First-principles data

crystal; symmetry; method; volume per atom [Å^3/atom]
Y2PtAu; Fm-3m; DFT-r2SCAN; 22.0
Li2VOF4; Cc; r2SCAN+U; 10.2